AuGa2 (space group Fm-3m) by r²SCAN => density of states within about 0.2 eV of the Fermi level 0.309 states/eV per atom, mean Fermi velocity 11.71 10⁵ m/s
Fe5PtNi4 (space group P2/m) by EAM (force field) => shear modulus (Hill average) 50.00 GPa, Young's modulus (Hill average) 134.9 GPa
greenockite (CdS), (11-20) surface plane, 10.3 Å film by r²SCAN (remark: doubtful: it includes the strain energy of another functional's geometry) => surface energy 0.43 J/m²
AuCu3-type YIn3 (space group Pm-3m), (111) surface, 7.9 Å film by GGA-PBEsol => work function 3.98 eV
MnGeO3 (space group R3c), neutral Mn-on-Ge antisite, 40-atom cell by GGA-PBE => mean outward shift of the defect site's first shell of neighbours 0.139 Å, largest shift of a host atom 0.281 Å
ZrPt2Se2S4, sheet by r²SCAN => ionization energy 6.19 eV
AuSn2 (space group I4/mmm) by rev-vdW-DF2 => density of states within about 0.2 eV of the Fermi level 0.377 states/eV per atom
CeNi2B2C (space group I4/mmm), (100) surface, 5.4 Å film by GGA-PBEsol => work function 3.92 eV
corundum-type Ti2O3, (0001) surface plane, 9.3 Å film by r²SCAN => surface energy 1.84 J/m²
CoCu (space group P4/mmm) by GGA-PBE => volume 11.5 Å³ per atom
ZnSnBi2 (space group R3m), (11-20) surface plane, 7.0 Å film by GGA-PBE => density of states within about 0.2 eV of the Fermi level 0.611 states/eV per atom
Nb6GaGe (space group Pm-3) by r²SCAN+rVV10 (remark: doubtful: it includes the strain energy of another functional's geometry) => formation energy -0.30 eV per atom
LiIn (space group Pm-3m), neutral vacancy on the In sublattice, 32-atom cell, In-rich by SevenNet-l3i5 (machine-learned potential) => formation energy 0.71 eV
zeta-Fe2N-type W2C, (001) surface plane, 10.4 Å film by GGA-PBEsol => surface energy 3.78 J/m²
GeSiO4 (space group P-42_1m), (100) surface plane, 8.5 Å film by PW91 => electron affinity 5.28 eV
Sn6SiGe3 (space group Pm) by r²SCAN => volume 29.8 Å³ per atom
MgZrRuGa (space group F-43m) by GGA-PBEsol => elastic constant C44 69.38 GPa, Poisson's ratio (Hill average) 0.358, longitudinal speed of sound in a polycrystal 5.106 km/s, transverse speed of sound in a polycrystal 2.403 km/s, elastic Debye temperature 315.6 K
RuRh (space group C2/m), (001) surface plane, 4.1 Å film by r²SCAN => density of states within about 0.2 eV of the Fermi level 1.407 states/eV per atom
YSc3Ga2N6 (space group Pmm2) by GGA-PBE => lattice constant a 3.186 Å, lattice constant b 4.618 Å, lattice constant c 9.471 Å, density 5.330 g/cm³, mean distance to the nearest neighbour 2.206 Å, mean distance from Sc to its 6 nearest neighbours 2.261 Å
CrAu4 (space group I4/m), (110) surface plane, 4.6 Å film by MACE-MPA-0 (machine-learned potential) => surface energy 0.91 J/m²
Hf3ZrGe4Si4 (space group C222) by GGA-PBEsol => density 8.601 g/cm³, mean distance to the nearest neighbour 2.663 Å, lattice constant a 8.689 Å, lattice constant b 8.986 Å, lattice constant c 5.091 Å, mean distance from Zr to its 10 nearest neighbours 2.837 Å
NiGa2S4 (space group P-3m1), sheet, 2 layers by MACE-MPA-0+D3(BJ) (machine-learned potential) (remark: not the ground state) => cleavage energy 0.32 J/m²
Sn2SSeTe2 (space group P3m1), Cl-for-Te substitution (site 1 of 2), 1 in 8 by r²SCAN+rVV10 => density of states within about 0.4 eV of the Fermi level 0.285 states/eV per atom
pyrite-type RuO2, neutral vacancy on the O sublattice, 24-atom cell, O-rich by r²SCAN (remark: doubtful: it includes the strain energy of another functional's geometry) => formation energy 3.96 eV